Computed values

RbBS2(10-11) slab in R-3c, rhombohedral, film thickness 11.2 Å / r2SCAN meta-GGA / surface energy 0.18 J/m²
Mn2FeSn(110) slab in F-43m, cubic, film thickness 4.2 Å / DFT (PBEsol) / surface energy 1.86 J/m²
K3NbSe2Te2(110) slab in Fmm2, orthorhombic, film thickness 20.2 Å / WC (remark: doubtful: it includes the strain energy of another functional's geometry) / surface energy 0.21 J/m²
SrSbS2I(010) slab in P2_1/m, monoclinic, film thickness 15.7 Å / SevenNet-0 (machine-learned potential) / surface energy 0.12 J/m²
SrVCoP2 in I-4m2, (100) surface, 3.8 Å film / PBEsol+SOC / surface energy 1.47 J/m²
Sc3IrRh2Sn3(10-10) slab in P-62m, hexagonal, film thickness 12.8 Å / r2SCAN meta-GGA / surface energy 1.46 J/m²
Zr6FeCo5 in Cmmm, (010) surface, 20.0 Å film / DFT (PBEsol) / surface energy 1.73 J/m²
K2NaIrH6 in Fm-3m, (110) surface, 5.7 Å film / DFT-LDA (remark: doubtful: it includes the strain energy of another functional's geometry) / surface energy 0.47 J/m²